Formula	Symmetry	System	Functional	Remark	Result
Fd-3m Ge with [Mg_Ge] = 1.4×10²¹ cm⁻³ (3.12% of lattice sites)	-	periodically repeated neutral dopants, lattice constants fixed at the undoped r2SCAN values, no SOC, L-point conduction band edge	TASK on r2SCAN geometries	the same calculation in HSE06 missed its lab check; the band edge that is followed isn't the host's outermost in this method	theoretical band gap change of the undoped host at the same hole concentration in a jellium background 0.033 eV
antipolar Pbca Hf0.5Zr0.5O2 co-doped with 3.12% La on the cation sublattice and 1.56% H on the anion sublattice	-	stress-free, Zr16Hf15LaO63H SQS supercell, one configuration	r2SCAN meta-GGA	not checked against measurements	relative energy (polar Pca2_1 phase = 0) -8.9 meV per formula unit
monoclinic zirconium(IV) oxide	-	Nb substitutional on Zr complexed with a Sr substitutional on Zr, charge 0, spin 1/2, about C1 symmetry, nucleus: O with 1 O at 2.09 Å and 4 Zr at 2.21 to 2.48 Å, 2.09 Å from the atom with the most spin	r2SCAN on HSE06 geometries	this charge is never the stable one	oxygen-17 quadrupole coupling constant (QCC) -6.39 MHz; spin density integrated over the atom's Voronoi cell 0.428 electrons
monolayer NbOClI in the NbOI2 structure, Cl on the upper side and I on the lower side	-	structure relaxed starting from a polar configuration	r2SCAN meta-GGA	not checked against measurements	vacuum-aligned VBM (upper-side vacuum) -6.353 eV; conduction band edge E_c relative to the vacuum level on the upper side -5.278 eV
non-crystalline In2O3	-	O atom (bonded to 4 In; 3.50 Å from the defect) (the higher in coupling of 2 such) at an O vacancy (charge +2; the missing O was bonded to 3 In; nearest metals In at 2.2 Å, In at 2.3 Å, In at 2.4 Å, In at 3.1 Å and In at 3.2 Å)	LAK on r2SCAN geometries	such values missed their lab check; a learned potential made the glass; the sign means little, as η is near 1	nuclear quadrupole coupling constant C_Q of ¹⁷O -1.71 MHz
In-doped Si (Fd-3m, 3.9×10²⁰ cm⁻³, 0.781 at.% substitutional In)	-	neutral dopants in a periodic supercell, undoped r2SCAN lattice parameters, without SOC	HSE06 on r2SCAN geometries	not checked against measurements; the mass is rough, as the band is strongly mixed	Fermi velocity relative to that of the undoped band, corrected for supercell zone folding 0.89
hafnium zirconate	Pc	Ta substitutional on Hf complexed with a H interstitial, alloy with ordered site occupancies, energetically preferred defect structure taken separately for each charge	r2SCAN meta-GGA	not checked against measurements	lowest eigenvalue of the elastic dipole tensor in charge state 0 (positive for lattice expansion) -3.7 eV; intermediate eigenvalue of the elastic dipole tensor in charge state 0 (positive for lattice expansion) -0.4 eV; largest eigenvalue of the defect force-dipole tensor at charge 0 (positive when the defect expands the lattice) 0.7 eV
a-HfO2 (6.7 OH/nm²)	-	band of the O-H stretch of OH bonded to two Hf (one mode per cell) at the reacting site after the step O-H* + MoO2Cl2 → O-MoO2Cl* + HCl, 1.2 nm² supercell	r2SCAN+rVV10	one small patch, and a learned potential made the glass; the product may have lower forms	average length of the stretching bonds 0.962 Å; Cartesian spring constant between the bonded atoms along the internuclear axis 49.4 eV/Å²
gas-phase dissociation Pd(OH)(hfac)⁺ → Pd(hfac)⁺ + OH	-	hfac: hexafluoroacetylacetonato	ωB97M-V//ωB97X-D3(BJ)	not checked against measurements	dissociation energy at 0 K 1.82 eV
zinc-blende ZnS(110) with one H2S per top-layer Zn, one third dissociated to SH + H	-	F atom (in F5W; bonded to W; F-W 1.86 Å; one of 4 alike) of the adsorbed product of the step S-H* + WF6 → S-WF5* + HF, surface coverage 0.82 nm⁻²	r2SCAN ΔSCF on r2SCAN+rVV10 geometries	its lab check passed, but had no case like this; the surface is metastable, as it has a lower form; the product may have lower forms; less sure, as electrons probably drifted into a level that the hole pulls down	F 1s binding energy (referenced to the vacuum level of the adsorbate-free surface, calibrated to one measured line) 689.99 eV
an extra Cl atom in amorphous W2C	-	in one cell, at the highest saddle of the easiest endless path, with nearby atoms W 2.28, W 2.35, W 2.35, W 2.40, C 2.41, C 2.48, W 2.88 Å away, without zero-point energy	r2SCAN meta-GGA	not checked against measurements; for H in metallic glasses such barriers are mostly above the measured ones; a learned potential made the glass	activation energy Q_p for permeation from gaseous Cl2 on a per-atom basis 5.06 eV
Ge(100)(2×1) with 0.5 ML OH and 0.5 ML H paired on each dimer, with OH confined to one side of the row	-	C atom (in C4H10AlO; bonded to 3 H and Al) of the adsorbed product of the step O-H* + AlMe2(OiPr) → O-AlMe(OiPr)* + CH4, surface coverage 0.78 nm⁻²	r2SCAN+rVV10	the product may have lower forms	bond distance R(C–H) 1.09 Å; bond distance R(C–Al) 1.95 Å; height z (z = 0 at the top heavy atom of the adsorbate-free surface) 2.6 Å